DFT results

LiMnTiO4 (P4322) by r²SCAN (remark: without LO-TO splitting) → highest optical phonon frequency at Γ 682 cm-1